Calculated properties

C₂₃H₂₉O₄P in P1, No. 1
functional: r²SCAN+rVV10
elastic constant C24: 0.4 GPa
elastic constant C25: -1.2 GPa
elastic constant C26: 1.5 GPa
elastic constant C34: -1.2 GPa
elastic constant C35: -0.7 GPa
elastic constant C36: -0.5 GPa

DyRu₃B₂ in P6/mmm, No. 191, 99Ru Mössbauer resonance
functional: r2SCAN
ruthenium isomer shift referenced to metallic ruthenium: -0.16 mm/s
quadrupolar coupling constant at the Ru nucleus: -0.52 mm/s
Vzz at the Ru nucleus: -6.75 ×10²¹ V/m²
Ru quadrupolar asymmetry parameter ηQ: 0.78

AgSbF6 in P42/mcm
functional: r2SCAN
electron density-of-states effective mass: 0.53 m_0
conduction band effective density of states Nc at room temperature: 9.7e+18 cm⁻³
energy separation to the next conduction band: 1.53 eV
hole effective mass: 6.1 m_0
valence band DOS mass: 8.5 m_0
effective valence band density of states (300 K): 6.2e+20 cm⁻³

Mg₅PdZn₄ in P4/mmm, No. 123
functional: r2SCAN
Drude plasma energy ħΩ_p: 7.28 eV
square root of the mean-square Fermi velocity: 10.9 ×10⁵ m/s
product of resistivity and mean free path: 10.7 ×10⁻¹⁶ Ω m²
lowest free-carrier plasma energy: 6.59 eV
ωp,max: 7.60 eV
ρλ product along the best axis: 9.99 ×10⁻¹⁶ Ω m²

Gd3AlO in Pm-3m
functional: r2SCAN
elastic constant C11: 158 GPa
elastic constant C12: 48.2 GPa
elastic constant C44: 49.3 GPa

KSb2(PO4)(SO4)2 in P-1
functional: r2SCAN
electron density-of-states effective mass: 3.4 m_0
conduction band effective density of states Nc at room temperature: 1.6e+20 cm⁻³
energy separation to the next conduction band: 0.02 eV
hole effective mass: 5.0 m_0
valence band DOS mass: 7.4 m_0
effective valence band density of states (300 K): 5.1e+20 cm⁻³

Na₆CdBr₆Cl₂ in Fm3̄m, No. 225
functional: r²SCAN+rVV10
incompressibility: 22 GPa

Pd6CuAl2 in P42/mnm
functional: r2SCAN
palladium 4d density of states at the Fermi energy per eV per palladium atom: 0.29
copper 3d density of states at the Fermi energy per eV per copper atom: 0.20
aluminum 3p density of states at the Fermi energy per eV per aluminum atom: 0.36

KBiHgF6 in P-31c
functional: r²SCAN shifted to the HSE06 gap
n∞: 1.59
high-frequency relative permittivity: 2.52
optical constant n at 589 nm: 1.61
long-wavelength Δn: 0.077
589 nm birefringence: 0.085
reciprocal dispersive power: 34

YZrSi₂ in Pmc2₁, No. 26
functional: r2SCAN
reflectance dip wavelength: 540 nm
R at the reflectance dip: 44 %

Zn₃Ga₃Sn in P6₃/mmc, No. 194
functional: r2SCAN
volume per atom: 18 Å^3/atom

Mg(ClO2)2·6H2O in P42/nmc
functional: r²SCAN+rVV10
magnitude of the Cl quadrupole coupling constant: 107 MHz
max. NQR freq. (Cl): 55.4 MHz